First-principles data

PBEsol ΔSCF on r2SCAN+rVV10 geometries run on Si(100)-(2×1), with one H on each dimer atom, Mo atom (in C10H24MoN3; bonded to 3 N, and to Si of the surface) of the adsorbed product of the step Si-H* + Mo(NtBu)2(NMe2)2 → Si-Mo(NtBu)2(NMe2)* + HNMe2, coverage 0.85 per nm² (remark: not checked against measurements; the product may have lower forms; less sure for a transition metal in a compound) finished: core-level Mo 3d5/2 binding-energy shift (relative to Mo bonded to 4 N in gaseous Mo(NtBu)2(NMe2)2) = -0.64 eV
scalar-relativistic r2SCAN run on isolated neutral Ar–Ag atom pair, lowest electronic state found, spin-unrestricted finished: spin-squared expectation value ⟨S²⟩ at 0.6 Å = 0.76, spin-squared expectation value ⟨S²⟩ at 0.7 Å = 0.75, spin-squared expectation value ⟨S²⟩ at 0.8 Å = 0.75, spin-squared expectation value ⟨S²⟩ at 0.9 Å = 0.75, spin-squared expectation value ⟨S²⟩ at 1 Å = 0.76, spin-squared expectation value ⟨S²⟩ at 1.1 Å = 0.75
r2SCAN molecular dynamics run on bare monoclinic HfO2(-111), one impact of a neutral 15 eV Ar atom, incident along the normal, aimed at a point 0.1 Å from the middle of the widest gap between the top atoms, on a line that passes 0.30 Å from O 2.0 Å below the top and 1.78 Å from Hf 1.5 Å below the top, slab at 0 K, depths below the host's highest atom, negative above it (remark: one trajectory, not a mean) finished: E_kin of the slab at 156.6 fs = 3.57 eV
ωB97M-V//ωB97X-D3(BJ) run on gaseous Ti(OiPr), name: isopropoxotitanium (remark: a ground state's spin is unsure) finished: Ti 3d component of the MO emptied upon vertical ionization = 60 %, Ti 4s component of the MO emptied upon vertical ionization = 29 %, hole-orbital weight outside the occupied free-atom shells (vertical ionization) = 8 %, RMS radius of the orbital vacated by vertical ionization = 1.5 Å
HSE06 run on interstitial H near the interfaces of the Si(001)/SiO₂/Hf₀.₅Zr₀.₅O₂ stack, 6.5 Å into the Si from interface 1, the upper (001) face of Si against SiO2, bonded to 2 Si at charge +1, bonded to 1 Si at charge -1 (remark: one site in one model) finished: total spin moment in charge state 0 = 1 μB, distance from the H atom to its nearest bonded neighbor, Si, in the 0 charge state = 1.616 Å, partial charge of the hydrogen atom from intrinsic atomic orbitals, charge state 0 = -0.11 e, max. Hirshfeld spin per atom (Si, q = 0) = 0.19 μB
HSE06 run on V_O in amorphous In-Ga-Zn-O (In:Ga:Zn = 3:2:1 at. ratio), mean over sites (remark: a learned potential made the glass; not checked against measurements) finished: lowest single-step vacancy migration energy, charge state +2 = 0.63 eV
DD-RSH-CAM run on HfZrO₄ (#65), Bᵢ defect finished: nearest-neighbour B–O distance, charge state +3 = 1.49 Å, nearest-neighbour B–O distance, charge state -3 = 1.55 Å, nearest-neighbour B–O distance, charge state -4 = 1.56 Å, nearest-neighbour B–O distance, charge state -5 = 1.56 Å
PBEsol on r2SCAN geometries run on pristine tungsten (100) surface, one impact of a neutral 15 eV He atom, incident along the normal, on a line that passes 1.21 Å from W at the top and 1.58 Å from W at the top, slab at 0 K (remark: not checked against measurements; one trajectory, not a mean; too near zero to tell its sign) finished: E_final − E_initial (relaxed slab + outgoing species at rest vs. untouched slab + free projectile) = -0.01 eV